Calculated properties

- reaction RuO(cymene)* → Ru(cymene)* + O* on Ru(10-11), cymene: p-cymene: harmonic transition-state theory on rev-vdW-DF2 (remark: this method missed its lab check on barriers; an adsorbate's ring lies on the surface, and has nearly left its metal) log10 of the forward rate constant in s⁻¹ (200 °C) 9.2, log10 of the forward rate constant in s⁻¹ (300 °C) 9.9, log10 of the forward rate constant in s⁻¹ (400 °C) 10.4
- cyclo[CH2CH2CH2CH2CH2]* + * → cyclo[CH2CH2CH2CH2CH]* + H* on Ti5Si3(0001) (Si/Ti-terminated): harmonic transition-state theory on rev-vdW-DF2 (remark: this method missed its lab check on barriers; the program warned about an electronic state) log10 of the forward rate constant in s⁻¹ (200 °C) 11.7, log10 of the forward rate constant in s⁻¹ (300 °C) 11.9, log10 of the forward rate constant in s⁻¹ (400 °C) 12.1, log10 of the backward rate constant in s⁻¹ (300 °C, per site at unit coverages) -5.7, log10 of the reaction probability per collision from the gas (300 °C) -0.2
- bare ZrN(100), ordered monolayer of the carboxylic acid C5H10O2 (R-COOH → RCOO* + ½ H2, R = butyl), 3.82 molecules per nm², 2 per cell: BEEF-vdW on rev-vdW-DF2 geometries (remark: this kind of calculation missed its lab check; such changes were mostly too negative) change in work function on coating 0.25 eV
- oxygen vacancy in amorphous In–Ga–Zn–O (In:Ga:Zn = 2:1:2), per-site values, averaged: HSE06 (relaxed in HSE06) (remark: a learned potential made the glass; not checked against measurements; the RPA puts such levels lower in energy; leaves out sites that trap nothing, so probably too deep for the whole film; some of its traps are shallow in r2SCAN, and may ionise in a larger cell) transition level below conduction band (+2/0) -0.33 eV
- an extra Ni atom in amorphous As2Se3, charge 0, mean over cells' lowest sites: HSE06 on r2SCAN geometries (remark: not checked against measurements; a learned potential made the glass; the guest binds to a flaw of the glass in some cells) solution energy (against a free Ni atom) -3.81 eV
- hydroxylated monoclinic ZrO2(001), with 7.5 bridging OH per nm², surface O atom (bonded to 2 Zr, and to Ta of the adsorbate; 0.6 Å below the adsorbate-free surface's top heavy atom; one of 2 alike) beside the adsorbed product of the step O-H* + Ta(NtBu)(NEt2)3 → O-Ta(NtBu)(NEt2)2* + HNEt2, coverage 0.93 per nm²: PBEsol ΔSCF on r2SCAN+rVV10 geometries (remark: its lab check passed, but had no case like this; the product may have lower forms) core-level O 1s binding energy (from the vacuum level of the adsorbate-free surface, calibrated to one measured line) 534.77 eV, core-level O 1s binding-energy shift (relative to the substrate's own line) -0.36 eV
- h-BN, (C_B + O_N) complex, at the measured lattice, charge 0, atom: C with 2 N at 1.40 Å, part of the defect: PBEsol ΔSCF on r2SCAN geometries (remark: such values missed their lab check) core-level C 1s binding-energy shift (relative to C on N's site at charge -1) 5.54 eV
- tetragonal (P42/nmc) Hf0.25Zr0.75O2 doped with 6.25 at.% Si (cation basis), σ = 0, single SQS configuration, Zr23Hf7Si2O64: r2SCAN+rVV10 (remark: not checked against measurements; the tetragonal cell is distorted, and is tetragonal only on average) Hill bulk modulus 162 GPa, Hill shear modulus 37 GPa
- a bilayer of GaSe-type Ga2SeTe (Te-Ga-Ga-Se from the bottom) on GaSe-type Ga2SeTe (Se-Ga-Ga-Te from the bottom) in AbbA BaaB stacking, sites lettered from the bottom, anions in capitals: rev-vdW-DF2 (remark: not checked against measurements) valence band maximum relative to the vacuum above -5.596 eV, conduction band minimum relative to the vacuum above -4.632 eV
- a shorted capacitor of polar (Pca21) HfO2 (001) between Pt(110) electrodes, 8 cation planes thick, fcc Pt strained to fit the film, abrupt single-domain model, polarization counted from cubic fluorite, polarized from bottom to top, with one O moved from the film's outermost layer into the electrode at the bottom interface, one per 79 Å², neutral cell, planes counted from the interface that the polarization points away from: r2SCAN+rVV10 (remark: not checked against measurements; the electrode is strained by up to 6.2%; an electrode reconstructed; the defect may be spread over several sites) density of states at the Fermi level in cation plane 1 0.042 per eV per cation, density of states at the Fermi level in cation plane 2 0.0038 per eV per cation, density of states at the Fermi level in cation plane 3 0.00025 per eV per cation, density of states at the Fermi level in cation plane 4 1.9e-05 per eV per cation, density of states at the Fermi level in cation plane 5 2.1e-05 per eV per cation, density of states at the Fermi level in cation plane 6 0.00027 per eV per cation
- (110)-oriented silicon with hydrogen surface termination outside the reaction site, band of the symmetric Ga-Cl stretch of Cl bonded to Ga (mixed with the Si-Ga stretch of Ga bonded to two Cl and Si; motion of the slab's own bonds; one mode per cell) at the reacting site after the step GaCl3(g) → GaCl2* + Cl* (at two bonded surface atoms (bare Si and bare Si)), computational cell 1.3 nm² in area: rev-vdW-DF2 (remark: the product may have lower forms; less sure, as it couples to atoms that were held) harmonic wavenumber 410 cm-1
- surface reaction CH3OH_ads → CH3O_ads + H_ads on Rh(211) with 9.4 × 10¹⁴ cm⁻² of preadsorbed CO, slab area 1.07 × 10⁻¹⁴ cm² per cell: rev-vdW-DF2 (remark: the layer rearranges into a higher form than its reference, and a lower one may exist) O-H distance in the transition state (breaking bond) 1.45 Å, magnitude of the transition state's imaginary frequency (rigid slab) 1097 cm-1, net Bader charge on the adsorbate in the transition state -0.11 e, zero-point correction to the forward barrier -0.20 eV
- gas-phase formation of Mo(NH2)3Cl2 and HCl from Mo(NH2)2Cl3 and NH3 by protonolysis: CCSD(T)//ωB97X-D3(BJ) (remark: the same calculation in ωB97M-V missed its lab check on activation energies; the saddle lies below the separated products; its basis overbinds saddles with such heavy atoms, so the barrier is probably too low) activation enthalpy at 298 K (from separated reactants, doublet path) 6.4 kJ/mol
- theta-Al2O3 in C2/m, Si on Al's site, on the Al site with 4 O neighbours at a mean 1.77 Å, net spin 0 μB at charge +1 and 1 μB at charge 0: hybrid DFT (HSE06) (remark: one charge is never the lowest (negative U)) transition level above valence band (+1/0) 6.26 eV, transition level below conduction band (+1/0) 0.32 eV
- cubic Y2O3 in Ia-3, (Zr_Y + O_i) complex, charge 0, spin 1/2, on the Y site with 6 O at a mean 2.28 Å, about C1 symmetry, nucleus: Y with 7 O at 2.24 to 2.48 Å, 2.3 Å from the atom with the most spin: r2SCAN on HSE06 geometries (remark: this charge is never the stable one) net spin on the atom (in its Voronoi cell) -0.005 electrons
- MgO, (B_Mg + F_O) complex, charge +1, spin 1/2, about Cs symmetry, nucleus: O with 6 Mg at 2.04 to 2.13 Å, 4.19 Å from the atom with the most spin, mean of 2 alike: PBEsol on HSE06 geometries isotropic ¹⁷O hyperfine coupling a -10.5 MHz, axial ¹⁷O hyperfine coupling b (A∥ = a + 2b) -0.37 MHz, quadrupole coupling eQVzz/h of ¹⁷O -0.23 MHz, net spin on the atom (in its Voronoi cell) 0.004 electrons
- amorphous In-Ga-Zn-O (In:Ga:Zn = 2:3:1), Ga atom (bonded to 4 O; 3.24 Å from the defect) at an O vacancy (charge +2; the missing O was bonded to 1 In and 2 Ga; nearest metals Ga at 1.9 Å, Ga at 2.3 Å, In at 2.5 Å, In at 3.0 Å and Ga at 3.2 Å): DFT (r2SCAN) (remark: not checked against measurements; a learned potential made the glass; without the cell's charged background, about 0.2 eV higher per unit of positive charge; with the core hole its sign may differ) initial-state Ga 1s binding-energy shift (relative to its element's mean in the defect-free film) 0.18 eV, initial-state Ga 1s binding-energy shift (relative to the same atom without the defect) 0.25 eV
- aqueous cleavage of the B-O bond of [B(OH)F2-OSiH3]⁻ (a cluster model of borosilicate glass) by HF with H3O⁺, +3 explicit H2O, [etchant] = 1 mol/L, preassociated, dissociative: r2SCAN-D4/SMD//B3LYP-D4 (remark: this method missed its lab check) log10 of the Eyring rate per bond in s⁻¹ (25 °C, 1 mol/L of preassociated etchant) 3.8
- Si0.5Ge0.5(100) surface with OH bound to the Si atom and H to the Ge atom of each dimer, on alternating sides of the row, intact adsorbed RuO4, surface coverage 0.82 nm⁻²: r2SCAN on r2SCAN+rVV10 geometries (remark: one random arrangement of the alloy; at best metastable, as a reacted form is lower; a bond of the surface opens) shift of the vacuum level by the adsorbate (relative to the adsorbate-free surface) 0.72 eV
- W substituting for Al at the Σ11 (113)[1-10] symmetric tilt grain boundary in L12 Al3Sc, one solute atom per 1.11 nm²: RPBE (remark: not checked against measurements) segregation energy from a substitutional site in bulk Al3Sc (negative if bound) (most stable site) -0.05 eV
- zinc-blende ZnS in F-43m, Te on S's site, with the pure elements as reservoirs: hybrid DFT (HSE06) (remark: not checked against measurements) formation energy with Fermi level in mid gap 1.37 eV, most stable charge with Fermi level in mid gap 0.00 e, formation energy with Fermi level at valence band top (charge +1) 1.31 eV, formation energy with Fermi level at valence band top (charge 0) 1.37 eV
- one extra Be atom in 7% F fluorosilicate glass (SiOF), q = 0, ensemble mean over amorphous models, lowest-energy site in each: PBEsol on r2SCAN geometries (remark: not checked against measurements; the glass is a bond-switching model) solution energy (against bulk Be) 0.68 eV, solution energy (against a free Be atom) -3.30 eV
- Al(CH3)3(a) → Al(CH3)2(a) + CH3(a), RuAl(110), Al/Ru termination: optB88-vdW//rev-vdW-DF2 (remark: this method puts whole depositions too far uphill) reaction energy (each species adsorbed separately) -0.26 eV
- the aqueous cleavage of the Si-Ge bond of SiH2(OH)-GeH3 (a cluster model of SiGe) by acid hydrolysis with H3O⁺, 3 further explicit waters, etchant at 1 mol/L, direct path with no adduct: r2SCAN-D4/SMD//B3LYP-D4 (remark: this method missed its lab check; probably too high, as the hydronium must stay beside the bond) Gibbs energy of the reactant complex relative to the separated reactants (25 °C) 27.0 kJ/mol, Gibbs energy of the first transition state relative to the separated reactants (Si-O forms, Si-Ge breaks and H transfer, 25 °C) 126.3 kJ/mol, Gibbs energy of the intermediate relative to the separated reactants (with the bond broken and a new group on the center, 25 °C) 103.8 kJ/mol, Gibbs energy of the product complex relative to the separated reactants (25 °C) -48.3 kJ/mol